Calculated properties

According to r2SCAN meta-GGA, Mg5Ga (space group P-6m2) has a Vzz(Ga) of -7.21 ×10²¹ V/m², an electric field gradient asymmetry η at the gallium nucleus of 0.00, an abs(CQ) for Ga of 29.8 MHz and a highest pure quadrupole resonance frequency of gallium of 14.9 MHz.

At the r2SCAN meta-GGA level, orthorhombic Ba-Au-Ga compound Ba2Au3Ga (space group Fmmm) shows a Vzz(Ga) of 8.35 ×10²¹ V/m², an electric field gradient asymmetry η at the gallium nucleus of 0.31, an abs(CQ) for Ga of 34.5 MHz and a highest pure quadrupole resonance frequency of gallium of 17.5 MHz.

According to r2SCAN meta-GGA, Ni2HfAl (space group P63/mmc) has a Vzz(Ni) of -3.26 ×10²¹ V/m², an electric field gradient asymmetry η at the nickel nucleus of 0.00, an abs(CQ) for Ni of 12.8 MHz, a highest pure quadrupole resonance frequency of nickel of 6.39 MHz, a Vzz(Hf) of -17.6 ×10²¹ V/m² and an electric field gradient asymmetry η at the hafnium nucleus of 0.00.

At the r2SCAN+rVV10 level, C12H8CdN4O2 (space group P21/c) shows a Vzz(Cd) of -12.4 ×10²¹ V/m², an electric field gradient asymmetry η at the cadmium nucleus of 0.39, a Vzz(O) of -11.5 ×10²¹ V/m², an electric field gradient asymmetry η at the oxygen nucleus of 0.86, an abs(CQ) for O of 7.14 MHz and a highest pure quadrupole resonance frequency of oxygen of 1.93 MHz.

At the r2SCAN meta-GGA level, Mg2Pd5As (space group Pbam) shows a Vzz(Mg) of 0.59 ×10²¹ V/m², an electric field gradient asymmetry η at the magnesium nucleus of 0.83, an abs(CQ) for Mg of 2.81 MHz, a highest pure quadrupole resonance frequency of magnesium of 0.766 MHz, a Vzz(As) of 5.76 ×10²¹ V/m² and an electric field gradient asymmetry η at the arsenic nucleus of 0.12.

According to r2SCAN+U, orthorhombic barium iron niobium oxide BaFe2Nb2O9 (space group Fmm2) has a Vzz(Nb) of 5.72 ×10²¹ V/m², an electric field gradient asymmetry η at the niobium nucleus of 0.03, an abs(CQ) for Nb of 44.3 MHz and a highest pure quadrupole resonance frequency of niobium of 7.38 MHz.

According to r2SCAN meta-GGA, rhombohedral Ba1 O8 P2 Pd1 (space group R-3) has a Vzz(Ba) of 12.7 ×10²¹ V/m², an electric field gradient asymmetry η at the barium nucleus of 0.00, an abs(CQ) for Ba of 72.4 MHz, a highest pure quadrupole resonance frequency of barium of 36.2 MHz, a Vzz(P) of -1.80 ×10²¹ V/m² and an electric field gradient asymmetry η at the phosphorus nucleus of 0.00.

At the r2SCAN+rVV10 level, Na8Bi2Se (space group Immm) shows a Vzz(Bi) of -14.0 ×10²¹ V/m², an electric field gradient asymmetry η at the bismuth nucleus of 0.06, an abs(CQ) for Bi of 142 MHz, a highest pure quadrupole resonance frequency of bismuth of 23.7 MHz, a Vzz(Se) of 6.03 ×10²¹ V/m² and an electric field gradient asymmetry η at the selenium nucleus of 0.42.

According to r2SCAN meta-GGA, orthorhombic F2 O3 Se1 Zn2 (space group Pnma) has a Vzz(F) of -6.60 ×10²¹ V/m² and an electric field gradient asymmetry η at the fluorine nucleus of 0.42.

At the r2SCAN+rVV10 level, La2ScTe2S2 (space group I4/mmm) shows a Vzz(La) of -2.91 ×10²¹ V/m², an electric field gradient asymmetry η at the lanthanum nucleus of 0.00, an abs(CQ) for La of 14.5 MHz, a highest pure quadrupole resonance frequency of lanthanum of 3.11 MHz, a Vzz(Sc) of 6.06 ×10²¹ V/m² and an electric field gradient asymmetry η at the scandium nucleus of 0.00.

According to r2SCAN meta-GGA, hexagonal Hf-Ti compound Hf5Ti (space group P-62m) has a Vzz(Ti) of 0.90 ×10²¹ V/m², an electric field gradient asymmetry η at the titanium nucleus of 0.00, an abs(CQ) for Ti of 5.38 MHz and a highest pure quadrupole resonance frequency of titanium of 1.15 MHz.

According to r2SCAN meta-GGA, tetragonal As1 Ba2 Ge3 Pd4 (space group P-4m2) has a Vzz(Ba) of 1.31 ×10²¹ V/m², an electric field gradient asymmetry η at the barium nucleus of 0.16, an abs(CQ) for Ba of 7.46 MHz, a highest pure quadrupole resonance frequency of barium of 3.74 MHz, a Vzz(As) of -12.8 ×10²¹ V/m² and an electric field gradient asymmetry η at the arsenic nucleus of 0.00.

According to r2SCAN meta-GGA, Mg3InN (space group Pm-3m) has a Vzz(Mg) of -3.28 ×10²¹ V/m², an electric field gradient asymmetry η at the magnesium nucleus of 0.00, an abs(CQ) for Mg of 15.8 MHz, a highest pure quadrupole resonance frequency of magnesium of 4.73 MHz, a Vzz(In) of 0.00 ×10²¹ V/m² and a Vzz(N) of 0.00 ×10²¹ V/m².

According to r2SCAN meta-GGA, trigonal scandium titanium ruthenium oxide ScTiRuO6 (space group P-31c) has a Vzz(Sc) of -0.50 ×10²¹ V/m², an electric field gradient asymmetry η at the scandium nucleus of 0.09, an abs(CQ) for Sc of 2.67 MHz, a highest pure quadrupole resonance frequency of scandium of 0.572 MHz, a Vzz(Ti) of 1.19 ×10²¹ V/m² and an electric field gradient asymmetry η at the titanium nucleus of 0.04.

According to r2SCAN meta-GGA, orthorhombic Sc-Zr-In compound Sc6ZrIn5 (space group Immm) has a Vzz(Zr) of -4.42 ×10²¹ V/m², an electric field gradient asymmetry η at the zirconium nucleus of 0.31, an abs(CQ) for Zr of 18.8 MHz and a highest pure quadrupole resonance frequency of zirconium of 5.55 MHz.

According to r2SCAN+U+rVV10, trigonal potassium sodium molybdenum bromide KNaMoBr6 (space group P-31c) has a Vzz(K) of -0.156 ×10²¹ V/m², an electric field gradient asymmetry η at the potassium nucleus of 0.00, an abs(CQ) for K of 0.228 MHz, a highest pure quadrupole resonance frequency of potassium of 0.114 MHz, a Vzz(Na) of 0.24 ×10²¹ V/m² and an electric field gradient asymmetry η at the sodium nucleus of 0.00.